DFT results

1. rock-salt strontium oxide, tungsten atom occupying a strontium lattice site, 1 in 16: revTPSS (remark: doubtful: it includes the strain energy of another functional's geometry) substitution energy 7.01 eV
2. rhombohedral Cd5Zn3Se6Te2 in R3m, #160, magnesium atom occupying a zinc lattice site (site 1 of 3), 1 in 9: HSE06 hybrid DFT substitution energy -1.19 eV
3. HfNiCuIn in P-3m1, Nb substituting for Hf, 1 in 8: r2SCAN meta-GGA substitution energy 0.96 eV
4. antiperovskite Sr3SnO in Pm-3m, Ca substituting for Sr, 1 in 24: r2SCAN+SOC (remark: doubtful: it includes the strain energy of another functional's geometry) substitution energy -0.04 eV
5. tetragonal Pd4NiAlP in P4/mmm, #123, zinc atom occupying a palladium lattice site, 1 in 16: r2SCAN+rVV10 substitution energy 0.94 eV
6. trigonal Pt2In3 in P-3m1, #164, germanium atom occupying a platinum lattice site, 1 in 12: DFT (PBEsol) (remark: doubtful) substitution energy 2.41 eV
7. monoclinic SbS2 in C2/m, #12, tin atom occupying an antimony lattice site (site 2 of 2), 1 in 12: SevenNet-0+D3(BJ) (machine-learned potential) substitution energy -0.27 eV
8. tetragonal dihafnium silicide in I4/mcm, #140, gold atom occupying a silicon lattice site, 1 in 8: r2SCAN meta-GGA substitution energy 1.85 eV
9. orthorhombic Ag2HgSiS2Se2 in Fmm2, #42, tellurium atom occupying a sulfur lattice site, 1 in 8: PET-OMAD-S (machine-learned potential) substitution energy 0.69 eV
10. α-PbO2-type germania in Pbcn, #60, selenium atom occupying a germanium lattice site, 1 in 8: r2SCAN+D3(BJ)-ATM substitution energy 5.26 eV
11. tetragonal ScZrP2 in P4/mmm, #123, boron atom occupying a phosphorus lattice site (next to 2 Sc and 4 Zr), 1 in 16: PET-OMAD-S (machine-learned potential) substitution energy 2.12 eV
12. trigonal HfNbWC3 in P3m1, #156, titanium atom occupying a hafnium lattice site, 1 in 4: HSE06 hybrid DFT (remark: doubtful: it includes the strain energy of another functional's geometry) substitution energy -0.28 eV
13. tetragonal cadmium diarsenide in I4122, #98, palladium atom occupying an arsenic lattice site, 1 in 16: r2SCAN+D3(BJ)-ATM substitution energy 1.57 eV
14. SrCu2O3 in Cmmm, Ti substituting for Sr, 1 in 6: PET-OMat-S (machine-learned potential) substitution energy -0.11 eV
15. trigonal VSiC2 in P3m1, #156, gallium atom occupying a silicon lattice site (site 2 of 3), 1 in 12: MACE-MPA-0 (machine-learned potential) substitution energy 0.94 eV
16. monoclinic SrZnF5 in C2/c, #15, lanthanum atom occupying a strontium lattice site, 1 in 4: r2SCAN meta-GGA (remark: doubtful) substitution energy -5.30 eV
17. orthorhombic WAlO4 in Cmmm, #65, indium atom occupying a tungsten lattice site, 1 in 4: GAM (remark: doubtful: a missing or small moment may come from starting with too little spin, or none) substitution energy 0.71 eV
18. tetragonal ThMn12 in I4/mmm, #139, iron atom occupying a manganese lattice site (14-fold site), 1 in 24: DFT (PBEsol) (remark: doubtful: the cells may be in different spin or electronic states, so their differences needn't come from the stated change) substitution energy 0.07 eV
19. Cu2CdSiSe4 in Pmn21, Sn substituting for Se (site 2 of 3), 1 in 16: HSE06 hybrid DFT substitution energy 2.72 eV
20. 4Hc-tantalum diselenide in P63mc, #186, titanium atom occupying a tantalum lattice site (site 1 of 2), 1 in 16: HSE06+D3(BJ) (remark: doubtful: it includes the strain energy of another functional's geometry) substitution energy -0.85 eV
21. tetragonal Fe5GaP in P4/mmm, #123, cobalt atom occupying an iron lattice site (12-fold site), 1 in 20: r2SCAN meta-GGA substitution energy 0.13 eV
22. CuAl5 in P-3m1, Mn substituting for Cu, 1 in 4: MACE-MPA-0 (machine-learned potential) substitution energy -0.04 eV
23. rhombohedral Mo2AlC in R3m, #160, tantalum atom occupying a molybdenum lattice site (site 2 of 2), 1 in 14: HSE06 hybrid DFT substitution energy -0.84 eV
24. trigonal HfV3Ga2N2 in P3m1, #156, oxygen atom occupying a nitrogen lattice site (next to 3 Hf and 3 V), 1 in 8: r2SCAN meta-GGA substitution energy -0.83 eV